First-principles data

antipolar Pbca-HfO₂ with 3.12% of the host cations replaced by nickel and 1.56% of the oxygen sites left vacant to compensate (fully relaxed, single Hf₃₁NiO₆₃ SQS) was studied in r2SCAN+rVV10, where its Ni effective coordination number equals 5.2, its d_mean(Ni), bond length equals 2.083 Å, its Hf effective coordination number equals 6.8, its d_mean(Hf), bond length equals 2.130 Å, its O effective coordination number equals 3.4 and its d_mean(O), bond length equals 2.127 Å.